When Zn substituting for In in InGa5Sb6 (P1) (1 in 4) is calculated with HSE06 hybrid DFT, the calculated maximum gap around the Fermi energy is 0.503 eV and the calculated E_LUMO − E_HOMO is 0.000 eV.

When monoclinic ordered Sn₀.₁₈₇₅Si₀.₈₁₂₅ (No. 8) is calculated with HSE06 hybrid DFT, the calculated maximum gap around the Fermi energy is 0.733 eV and the calculated E_LUMO − E_HOMO is 0.733 eV.

When Lu_Ca in orthorhombic CaZnHf₂N₄ (No. 63) (1 in 4) is calculated with HSE06 hybrid DFT, the calculated maximum gap around the Fermi energy is 1.141 eV and the calculated E_LUMO − E_HOMO is 0.000 eV.

When a neutral As-on-P antisite (site 3 of 4) in Al2PAs (R3m) (48-atom cell) is calculated with PBE0, the calculated maximum gap around the Fermi energy is 2.703 eV and the calculated E_LUMO − E_HOMO is 2.703 eV.

When Au_Ag⁰ in monoclinic Ag₂AuGaF₆ (No. 12) (30-atom cell) is calculated with DFT-LDA, the calculated maximum gap around the Fermi energy is 0.796 eV and the calculated E_LUMO − E_HOMO is 0.796 eV.

We ran DFT (PBEsol) on a neutral Na interstitial in Na2LiIrCl6 (R3) (40-atom cell) and found that its calculated maximum gap around the Fermi energy is 1.642 eV and its calculated E_LUMO − E_HOMO is 0.000 eV.

When I_Te (site 5 of 6) in orthorhombic ordered Cd₀.₃₇₅Zn₀.₆₂₅Te (No. 25) (1 in 16) is calculated with HSE06 hybrid DFT, the calculated maximum gap around the Fermi energy is 1.716 eV and the calculated E_LUMO − E_HOMO is 0.000 eV.

We ran DD-r2SCANH on Pb_In (site 2 of 2) in rhombohedral TlInBr₃ (No. 146) (1 in 6) and found that its calculated maximum gap around the Fermi energy is 0.747 eV and its calculated E_LUMO − E_HOMO is 0.000 eV.

When Snᵢ⁰ in monoclinic CsKZnSn (No. 11) (32-atom cell) is calculated with vdW-DF2, the calculated maximum gap around the Fermi energy is 0.210 eV and the calculated E_LUMO − E_HOMO is 0.210 eV.

We ran DD-RSH-CAM on a neutral Sb vacancy in RbMgSb (P4/nmm) (48-atom cell) and found that its calculated maximum gap around the Fermi energy is 1.154 eV, its M_tot per cell is 1 Bohr magnetons and its largest on-site spin moment is 0.016 Bohr magnetons.

When Cs substituting for Ba in 2H-BaNiO3 (P63/mmc) (1 in 6) is calculated with r2SCAN meta-GGA, the calculated maximum gap around the Fermi energy is 1.622 eV and the calculated E_LUMO − E_HOMO is 0.000 eV.

When a neutral Ag vacancy in BaAg2F8 (I422) (33-atom cell) is calculated with HSE06 hybrid DFT (remark: doubtful), the calculated maximum gap around the Fermi energy is 2.217 eV.

We ran r2SCAN+rVV10 on S substituting for N (6-fold site) in Ba2VN3 (Cmcm) (1 in 18) (remark: doubtful: the moment doesn't fit the electron count, so bands are partly filled on this k-mesh) and found that its calculated maximum gap around the Fermi energy is 0.737 eV and its calculated E_LUMO − E_HOMO is 0.000 eV.

When Ge_Cu in stannite Cu₂ZnSiTe₄ (1 in 10) is calculated with HSE06 hybrid DFT, the calculated maximum gap around the Fermi energy is 0.814 eV and the calculated E_LUMO − E_HOMO is 0.000 eV. Measurements on undoped Cu2ZnSiTe4 (tetragonal, I-42m) find a band gap of 1.47 eV.

We ran revPBE0 on a neutral S-on-Se antisite (site 1 of 7) in ZrSn3SSe7 (P1) (24-atom cell) (remark: doubtful) and found that its calculated maximum gap around the Fermi energy is 1.224 eV and its calculated E_LUMO − E_HOMO is 1.224 eV.

We ran HSE06+D3(BJ) on Zr-site vanadium (next to 6 S) in trigonal Zr₃S₄Se₂ (No. 164) (8.33% V) and found that its calculated maximum gap around the Fermi energy is 1.021 eV, its calculated E_LUMO − E_HOMO is 0.000 eV, its M_tot per cell is 1.001 Bohr magnetons and its largest on-site spin moment is 1.519 Bohr magnetons.

We ran HSE06 hybrid DFT on V_P⁰ (next to 4 Al) in orthorhombic ordered Ga₀.₂₅Al₀.₇₅P (No. 38) (32-atom cell) and found that its calculated maximum gap around the Fermi energy is 1.258 eV, its calculated E_LUMO − E_HOMO is 0.361 eV, its M_tot per cell is 1 Bohr magnetons and its largest on-site spin moment is 0.075 Bohr magnetons.

When V_Cs⁰ (site 1 of 2) in rhombohedral Cs₂Sn₂O₃ (No. 166) (28-atom cell) is calculated with rMS-RPBEl, the calculated maximum gap around the Fermi energy is 1.467 eV and the calculated E_LUMO − E_HOMO is 0.000 eV.

We ran HSE06 hybrid DFT on V_H⁰ (site 2 of 2) in tetragonal K₄H₃F (No. 139) (32-atom cell) and found that its calculated maximum gap around the Fermi energy is 2.707 eV, its calculated E_LUMO − E_HOMO is 1.026 eV, its M_tot per cell is 1 Bohr magnetons and its largest on-site spin moment is 0.015 Bohr magnetons.

When Cr_Al in YAP (YAlO₃) (1 in 8) is calculated with HSE06 hybrid DFT, the calculated maximum gap around the Fermi energy is 5.605 eV, the calculated E_LUMO − E_HOMO is 5.605 eV, the M_tot per cell is 3 Bohr magnetons and the largest on-site spin moment is 2.543 Bohr magnetons.

When a neutral S-on-Se antisite (site 1 of 4) in ZrSSe (P3m1) (36-atom cell) is calculated with evGW@r2SCAN, the calculated maximum gap around the Fermi energy is 1.091 eV and the calculated E_LUMO − E_HOMO is 1.091 eV. Experimentally, ZrSSe (P-3m1) has a band gap of 1.46 eV (single crystal, n-type, approximate).

We ran optPBE-vdW on P_S (site 3 of 3) in trigonal Hf₂PtS₆ (No. 164) (1 in 24) and found that its calculated maximum gap around the Fermi energy is 0.453 eV and its calculated E_LUMO − E_HOMO is 0.000 eV.

When 1T-PtS₂ (No. 164) is calculated with RS-DDH, the calculated maximum gap around the Fermi energy is 1.065 eV and the calculated E_LUMO − E_HOMO is 1.065 eV. Measurements on it find a band gap of 0.95 eV.

When Hf_Nb in rhombohedral Mg₂ScNbO₆ (No. 146) (1 in 4) is calculated with HSE06 hybrid DFT, the calculated maximum gap around the Fermi energy is 4.821 eV, the calculated E_LUMO − E_HOMO is 0.309 eV, the M_tot per cell is 1 Bohr magnetons and the largest on-site spin moment is 0.266 Bohr magnetons.